crystal	space group	system	theory	remark	effective mass of electrons [m₀]	lab value
SnSiO4	C2221	-	PBE	-	0.57	-
tetragonal BaTiO3	-	+2.4% biaxial strain in the (110) plane	PBE	doubtful	0.69	unstrained BaTiO3 (P4mm): electron mass = 6.5 m_e
PbSnO2	-	two-dimensional crystal, +2% uniaxial strain in its plane, at right angles to a shortest lattice vector	PBE	-	0.48	-
Ge2ZrHfO6	P4/mmm	-	PBE	doubtful	0.29	-
LiLu4AlSe8	F-43m	-2.4% biaxial strain in the (110) plane	PBE	-	0.27	-
BaPbSn2O6	P4/mmm	at 5 GPa	TPSS	-	0.26	-
Ga2AlN3	Imm2	+2% uniaxial strain along [010]	PBEsol+D3	-	0.21	-
MgZnSi2O6	R3	-2.4% uniaxial strain along [11-20]	PBEsol	-	0.39	-
Pb3ZrTi2O9	Cmmm	at 8 GPa	PBEsol	-	0.66	-
MgZnSn2O6	R3	-	PBEsol	-	0.23	-
InGa3Al3N7	Cm	-	rSCAN	-	0.23	-
InGa6AlN8	Cm	-1.5% uniaxial strain along [100]	LAK	-	0.21	-
ordered Ge0.5Sn2.5N4	F-43m	-3% uniaxial strain along [001]	PBEsol	-	0.12	-
Cu2GaBTe4	I-4	-	PBEsol	doubtful	0.38	-
ScBi2FeO6	R3	-	PBEsol	doubtful	3.44	-
AlB3N3P	Pmm2	at 1.5 GPa	PBEsol+D3	-	0.40	-
GeO	P4/nmm	-	LDA (VWN)	-	0.31	-
Ge4N4OS	Cm	-2% uniaxial strain along [010]	LDA	-	0.29	-
YNbO4	P-4m2	-	PBE	doubtful	0.65	-
HfTiO4	R-3m	-	r2SCAN	-	1.18	-
ordered Ge1.5Si1.5N4	Cc	-	PBE	-	0.37	-
GeSi3	Pmn21	-	LDA	doubtful	0.26	-
NaNbSe2	P63/mmc	+1.2% biaxial strain in the (0001) plane	LDA	-	0.53	-
Sc2AsPO8	I-4m2	-1.5% biaxial strain in the (001) plane	r2SCAN	-	0.89	-
ordered Mg0.6Zn0.4O	R-3m	-	r2SCAN+D3(BJ)	-	0.33	-
Ga4Al4P3As5	Pm	-1.6% uniaxial strain along [010]	PBEsol	doubtful	0.15	-
ordered Si0.5Ge2.5N4	Pm	+1.5% biaxial strain in the (001) plane, other dimensions held	r2SCAN	-	0.27	-
LuBiGa2O6	P4/mmm	-	PBEsol	-	0.32	-
KCuH2O2	Pm	-	PBEsol	-	0.62	-
Na2LiS3	Amm2	+2% biaxial strain in the (001) plane	PBEsol	-	0.35	-
Cs2Cd2Cl3Br3	P-6m2	-	LDA	-	0.34	-
Li4AgI5	I4/mmm	-	vdW-DF-cx	-	0.79	-